Task: estimate the LDA result for C3 Hf3 N1 Nb1 [Amm2].
Answer: N(E) within ~0.2 eV of E_F 0.278 states/eV per atom

Q: What does LAK give for Ti2InN MAX phase (uniaxial [1-100] strain of -2.4%)?
A: The N(E) within ~0.2 eV of E_F is 0.486 states/eV per atom.

Q: What does r2SCAN give for HfZr3N4 [C2/m] (+1.5% uniaxial strain along [100])?
A: The N(E) within ~0.2 eV of E_F is 0.307 states/eV per atom, the elastic strain energy is 2.807 meV/atom and the uniaxial stress (+ tensile, − compressive) is 5.106 GPa.

Task: estimate the BEEF-vdW result for Ta3Au5 [P4/mmm].
Answer: N(E) within ~0.2 eV of E_F 0.772 states/eV per atom

Task: estimate the OFR2 result for Co1 Fe3 Si4 [R3] ((0001) in-plane biaxial strain of +1.2%).
Answer: N(E) within ~0.2 eV of E_F 0.619 states/eV per atom, spin polarisation of the electronic states near the Fermi level -38.42 % and largest single-site spin moment (m_max) 0.944 Bohr magnetons

Task: estimate the vdW-DF3-opt2 result for Co1 Ga2 Hg1 Sr1 [P4/mmm].
Answer: N(E) within ~0.2 eV of E_F 0.608 states/eV per atom

Task: estimate the HSEsol result for Al7 Ti1 [Fm-3m].
Answer: N(E) within ~0.2 eV of E_F 0.534 states/eV per atom, C11 142.2 GPa and C12 80.64 GPa

Q: What does r²SCAN+rVV10 give for Bi3 S4 [C2/m]?
A: The N(E) within ~0.2 eV of E_F is 0.257 states/eV per atom.

Q: What does PBEsol give for LiS [F-43m]?
A: The N(E) within ~0.2 eV of E_F is 1.455 states/eV per atom, the ⟨v_F⟩ is 2.769 10⁵ m/s and the energy difference ΔE with respect to the P63/mmc phase is 692.8 meV/atom.

Task: estimate the mBEEF result for Fe3 Nb2 Ni1 [R-3m] (all spins aligned parallel).
Answer: N(E) within ~0.2 eV of E_F 0.722 states/eV per atom, spin polarisation of the electronic states near the Fermi level -14.71 % and largest single-site spin moment (m_max) 1.787 Bohr magnetons

Task: estimate the r2SCAN result for Al1 C2 Zr5 [P-6m2].
Answer: N(E) within ~0.2 eV of E_F 0.391 states/eV per atom

Q: What does r²SCAN-L give for Ca5In4Al [P4/mmm] (on the lattice of Ca5Mg4Al)?
A: The N(E) within ~0.2 eV of E_F is 0.465 states/eV per atom.

Q: What does HSE12s give for Al1 Ga1 Mg6 Pd2 [Pmm2] (uniaxial [010] strain of -0.5%)?
A: The N(E) within ~0.2 eV of E_F is 0.316 states/eV per atom and the uniaxial stress (+ tensile, − compressive) is -0.399 GPa.

Task: estimate the LDA result for Al1 C1 Cu1 Fe2 [P4/mmm].
Answer: N(E) within ~0.2 eV of E_F 0.857 states/eV per atom, spin polarisation of the electronic states near the Fermi level -54.02 %, G_H 102.7 GPa, VRH Young's modulus 269.9 GPa, C11 529.3 GPa and C12 140.3 GPa

Task: estimate the PBEsol result for Cr5 Ni1 Rh1 V1 [P1] (in the unit cell of Ta5VRhNi) (remark: doubtful).
Answer: N(E) within ~0.2 eV of E_F 1.275 states/eV per atom, spin polarisation of the electronic states near the Fermi level -8.69 % and largest single-site spin moment (m_max) 1.915 Bohr magnetons

Q: What does AM05 give for Hf3TaTi4 [P4/mmm] (on the lattice of Hf3TaMn4)?
A: The N(E) within ~0.2 eV of E_F is 1.374 states/eV per atom.

Task: estimate the LDA result for Al1 Lu2 Si2 [Immm].
Answer: N(E) within ~0.2 eV of E_F 0.455 states/eV per atom

Q: What does r2SCAN give for Ir5 Mo1 V4 [P4/mmm]?
A: The N(E) within ~0.2 eV of E_F is 0.960 states/eV per atom.

Q: What does HISS+SOC give for Pt1 Sc6 Te2 [P-62m]?
A: The N(E) within ~0.2 eV of E_F is 0.718 states/eV per atom.

Q: What does r2SCAN give for Cu5 Ta3 [P4/mmm]?
A: The N(E) within ~0.2 eV of E_F is 0.774 states/eV per atom.

Q: What does PBEsol give for Ag1 Au1 Cu1 In1 [F-43m] (in the unit cell of PdAuAgIn)?
A: The N(E) within ~0.2 eV of E_F is 0.269 states/eV per atom and the ⟨v_F⟩ is 13.14 10⁵ m/s.

Task: estimate the rev-vdW-DF2 result for Fe5 Si1 Sn4 [P4/mmm].
Answer: N(E) within ~0.2 eV of E_F 0.586 states/eV per atom, spin polarisation of the electronic states near the Fermi level 15.52 % and largest single-site spin moment (m_max) 0.184 Bohr magnetons

Task: estimate the PBEsol result for Co4 Ni1 Ru1 Ti4 [P4/mmm] ((001) in-plane biaxial strain of +0.75%).
Answer: N(E) within ~0.2 eV of E_F 0.962 states/eV per atom, elastic strain energy 1.413 meV/atom and mean in-plane stress σ_∥ (positive = tensile) 3.003 GPa

Q: What does WC give for Nb4MnCrB4 [P4/m]?
A: The N(E) within ~0.2 eV of E_F is 0.456 states/eV per atom.

Task: estimate the rVV10 result for ω-Ti (+2.4% shear deformation between [11-20] and [1-100]).
Answer: N(E) within ~0.2 eV of E_F 1.037 states/eV per atom and ⟨v_F⟩ 2.136 10⁵ m/s

Task: estimate the LAK result for TiPtNi2Si4 [Pm] (-3% uniaxial strain along [001]).
Answer: N(E) within ~0.2 eV of E_F 0.497 states/eV per atom

Task: estimate the PBEsol result for Ga2 Pt4 Sc1 Ta1 [P-6m2] (3 GPa).
Answer: N(E) within ~0.2 eV of E_F 0.436 states/eV per atom

Q: What does PBEsol+D3(BJ) give for Al5 Sr2 Zn3 [P-4m2] ((110) in-plane biaxial strain of +1.5%) (remark: doubtful)?
A: The N(E) within ~0.2 eV of E_F is 0.366 states/eV per atom.

Task: estimate the HSE06 result for Pd4AuCuSn2 [Pmmm] (-4.5% biaxial strain in the (001) plane, other dimensions held).
Answer: N(E) within ~0.2 eV of E_F 0.389 states/eV per atom, elastic strain energy 79.62 meV/atom and mean in-plane stress σ_∥ (positive = tensile) -19.91 GPa

Q: What does PBEsol give for Mo1 N4 Zr4 [I4/m] ((001) in-plane biaxial strain of +1.5%)?
A: The N(E) within ~0.2 eV of E_F is 0.271 states/eV per atom, the elastic strain energy is 10.13 meV/atom and the mean in-plane stress σ_∥ (positive = tensile) is 8.464 GPa.

Q: What does PBEsol give for BiTiO3 [P63/mmc] (on the lattice of GdTiO3)?
A: The N(E) within ~0.2 eV of E_F is 0.508 states/eV per atom.

Task: estimate the AM05 result for Pd6NiBi [P4/mmm].
Answer: N(E) within ~0.2 eV of E_F 1.457 states/eV per atom, spin polarisation of the electronic states near the Fermi level -41.87 % and largest single-site spin moment (m_max) 0.678 Bohr magnetons